Simulation summary

Within r2SCAN+rVV10, O-covered Ag(100) at a coverage of 18.1 O atoms/nm², starting from the clean surface (1.33 nm² supercell) (remark: a rebuilt layer, which a real surface needn't reach; from a provisional projection; the slab may be too thin) is found to have a mean ICOHP of the intact back bonds to Ag before the modification (lifted surface Ag bonded to 2 O of the added atoms) of -0.69 eV and a mean ICOHP of the intact back bonds to Ag after the modification (lifted surface Ag bonded to 2 O of the added atoms) of -0.28 eV.
Within r2SCAN+rVV10, a neutral C atom on As's site in (2×2) reconstruction of clean InAs(111)B (1.92 nm² supercell) is found to have a mean length of the C atom's bonds to the host (in an adatom's place) of 1.92 Å, a mean length of the C atom's bonds to the host (in the top atomic layer (a site that bears an adatom)) of 2.18 Å, a mean length of the C atom's bonds to the host (in the top atomic layer (a threefold site)) of 2.18 Å, a mean length of the C atom's bonds to the host (in the third atomic layer) of 2.20 Å and a mean length of the C atom's bonds to the host (in the fifth atomic layer) of 2.23 Å.
An O atom (bonded to 3 In and 1 Zn; 2.72 Å from the defect) at two interstitial H from a split H2 (charge 0; as one H on metal and a hydroxyl; the metals nearest to either H are Zn at 1.6 Å, In at 2.7 Å, In at 2.8 Å, Zn at 2.8 Å and In at 3.1 Å) in a-In–Ga–Zn–O with cation ratio In:Ga:Zn = 2:1:2 was studied in LAK on r2SCAN geometries (remark: such values missed their lab check; a learned potential made the glass), where its quadrupole coupling C_Q of ¹⁷O equals -2.74 MHz.
Within r2SCAN on r2SCAN+rVV10 geometries, the reaction Si-O + H2O → Si-OH + H-O of one molecule with one Si-O bond in TiSi<sub>2</sub>O<sub>6</sub> in the amorphous state (at one 1.61 Å bond between the attacked Si (bonded to 4 O) and the leaving O (bonded to 1 Si and 2 Ti, at 111° and 138° to the bond), selected for its low transition state) (remark: not checked against measurements; a learned potential made the glass; other bonds change too; the search is unsure in glasses with a metal; counted from a lower form of the glass) is found to have an energy of the molecule beside the bond before it reacts (relative to the free gas and the empty glass) of -0.91 eV.